Simulation summary

Crystal; Case; Functional; Remark; Initial-state contribution to the O 1s binding energy shift from the average over O atoms in the defect-free film [eV]; Change in the atom's initial-state O 1s binding energy on introducing the defect [eV]
amorphous oxide of Ga and Zn in the atomic ratio 2:1; "O atom (bonded to 3 Ga; 2.47 Å from the defect) at an O vacancy with one H 2.0 Å away (charge -1; as H on metal; the missing O was bonded to 2 Ga and 2 Zn; the metals nearest to the vacant site are Ga at 1.5 Å, Zn at 1.6 Å, Ga at 2.0 Å, Zn at 2.7 Å and Zn at 2.8 Å)"; DFT-r2SCAN; "not checked against measurements; a learned potential made the glass; metals trap two of the electrons; without the cell's charged background, about 0.2 eV higher per unit of positive charge; with the core hole its sign may differ"; 0.30; -0.23